Computed values

| Crystal | Space group | System | Theory | Remark | Result |
|---|---|---|---|---|---|
| cadmium(II) sulfide (CdS) | F4̄3m | tensile axis ∥ [100], all other σij = 0 | GGA-PBEsol | past the first instability in r2SCAN | σ_true (tension, ε = 25%) 12.5 GPa; σ_true (tension, ε = 27.5%) 14.1 GPa; σ_true (tension, ε = 30%) 15.6 GPa; σ_true (tension, ε = 32.5%) 17.1 GPa; σ_true (tension, ε = 35%) 18.5 GPa; σ_true (tension, ε = 37.5%) 19.7 GPa |
| trinickel silicide (Ni₃Si) | Pm3̄m | Cu3Au-type (L1_2), tensile loading in the [110] direction, zero transverse and shear stresses | r²SCAN | past the first instability in r2SCAN | σ_true (tension, ε = 12.5%) 14.5 GPa |
| trinickel aluminide (Ni₃Al) | Pm3̄m | Cu3Au-type (L1_2), tensile loading in the [111] direction, zero transverse and shear stresses | r²SCAN | past the first instability in PBEsol | σ_true (tension, ε = 12.5%) 30.6 GPa; σ_true (tension, ε = 15%) 33.2 GPa; σ_true (tension, ε = 17.5%) 34.7 GPa; σ_true (tension, ε = 20%) 35.4 GPa; σ_true (tension, ε = 22.5%) 35.6 GPa; σ_true (tension, ε = 25%) 35.2 GPa |
| scandium trialuminide (Al₃Sc) | Pm3̄m | Cu3Au-type (L1_2), tensile loading in the [210] direction, zero transverse and shear stresses | r²SCAN | - | σ_true (tension, ε = 15%) 12.0 GPa; σ_true (tension, ε = 17.5%) 12.3 GPa; σ_true (tension, ε = 18.8%) 12.3 GPa; σ_true (tension, ε = 20%) 11.4 GPa |
| SiC | P63mc | 6H polytype, in tension along [10-10], other stresses relaxed | RPBE | - | σ_true (tension, ε = 15%) 46.2 GPa; σ_true (tension, ε = 17.5%) 46.9 GPa; σ_true (tension, ε = 18.8%) 46.0 GPa; σ_true (tension, ε = 20%) 43.3 GPa |
| copper (Cu) | Fm3̄m | ordered Ir-for-Cu substitution (1 per 16 Cu sites), neutral Cu₁₅Ir cell of space group Im-3m, uniaxial tension along [110], other stress components relaxed | r²SCAN | - | σ_true (tension, ε = 8.8%) 5.48 GPa; σ_true (tension, ε = 10%) 4.81 GPa |
| tungsten (W) | Im3̄m | ordered Te-for-W substitution (1 per 16 W sites), neutral W₁₅Te supercell, space group Pm-3m, uniaxial tension along [100], transverse stresses relaxed | RPBE | - | σ_true (tension, ε = 14%) 20.8 GPa; σ_true (tension, ε = 15%) 20.7 GPa; σ_true (tension, ε = 16.2%) 20.1 GPa; σ_true (tension, ε = 17.5%) 18.8 GPa |
| GaAs | F-43m | ordered alloy with Te on 1 of 8 As sites, neutral Ga8As7Te cell of symmetry F-43m, in tension along [111], other stresses relaxed | GGA-PBEsol | - | σ_true (tension, ε = 15%) 10.2 GPa; σ_true (tension, ε = 16%) 10.3 GPa; σ_true (tension, ε = 17.5%) 10.1 GPa; σ_true (tension, ε = 20%) 8.70 GPa |
| titanium aluminide (TiAl) | P4/mmm | L1₀, uniaxial tension along [101], other stresses relaxed | RPBE | - | σ_true (tension, ε = 13.6%) 12.0 GPa; σ_true (tension, ε = 15%) 11.9 GPa; σ_true (tension, ε = 17.5%) 10.1 GPa |
| vanadium trialuminide (VAl₃) | I4/mmm | D0₂₂, [001] uniaxial-stress tension (transverse and shear stresses zero) | RPBE | past the first instability in r2SCAN | σ_true (tension, ε = 17.5%) 25.6 GPa; σ_true (tension, ε = 20%) 26.8 GPa; σ_true (tension, ε = 22.5%) 27.4 GPa; σ_true (tension, ε = 25%) 27.6 GPa; σ_true (tension, ε = 27.5%) 27.4 GPa; σ_true (tension, ε = 30%) 26.8 GPa |
| ZrN | Fm-3m | in uniaxial strain normal to (111), lateral lattice held | RPBE | past the first instability in r2SCAN | σ_true (tension, ε = 36%) 72.5 GPa; σ_true (tension, ε = 39%) 74.4 GPa; σ_true (tension, ε = 42%) 75.5 GPa; σ_true (tension, ε = 45%) 75.8 GPa; σ_true (tension, ε = 48%) 75.2 GPa; σ_true (tension, ε = 51%) 73.6 GPa |
| cobalt aluminide (CoAl) | Pm3̄m | uniaxial tension along [111] superimposed on a constant hydrostatic pressure of 8 GPa, other stress components relaxed, stress and strain relative to the hydrostatic state | r²SCAN | run without spin, though a magnetic state lies lower at the highest stress | σ_true (tension, ε = 15%) 34.8 GPa; σ_true (tension, ε = 17.5%) 36.6 GPa; σ_true (tension, ε = 20%) 37.9 GPa; σ_true (tension, ε = 22.5%) 38.6 GPa; σ_true (tension, ε = 25%) 38.9 GPa; σ_true (tension, ε = 27.5%) 39.0 GPa |